DFT results

| Formula | Symmetry | Functional | Result |
|---|---|---|---|
| FeInAlF6 | C2 | r2SCAN+U | net moment 0.4 μB per atom |
| La5InTe8 | I-4 | r2SCAN and r2SCAN+rVV10 | highest polar longitudinal frequency 163 cm-1 |